Computed values

r2SCAN predicts that tristrontium aluminate (I4/mmm) has a m_e* of 0.61 mₑ.
PBEsol gives BeCd2STe2 (Cm) (remark: doubtful) a one-third of the trace of the high-frequency dielectric tensor of 7.902 and a n_∞ (orientational average) of 2.811.
PBEsol predicts that CuMnPtSc (F-43m) has a mean atomic volume of 15.3 Å³/atom.
r2SCAN gives rock-salt NaBr (Fm-3m) (+1% uniaxial strain along [110]) a m_h* (harmonic average over directions) of 1.184 mₑ, a total energy per atom referenced to zero strain of 0.188 meV per atom and a uniaxial stress (tension positive) of 0.338 GPa.
PET-MAD-S 1.6 (machine-learned potential) predicts that BiF2Pb2SbZn2 (P4mm) has a c11 of 88.38 GPa, a c12 of 28.79 GPa, a c13 of 35.08 GPa, a c33 of 58.36 GPa and a c44 of -7.00 GPa.
PBEsol predicts that AgMg2InO4 (I-42m) has a G_VRH of 24.78 GPa, a VRH Young's modulus of 69.12 GPa, a c11 of 121.8 GPa, a c12 of 100.2 GPa and a c13 of 101.8 GPa.
r2SCAN predicts that V6IrGe (Pm-3) has an a-axis lattice constant of 4.748 Å, a crystallographic density D_x of 8.853 g/cc and an average nearest-neighbour interatomic distance of 2.426 Å.
r2SCAN predicts that CsHgLiTe2 (I-4m2) has a mean atomic volume of 34.4 Å³/atom.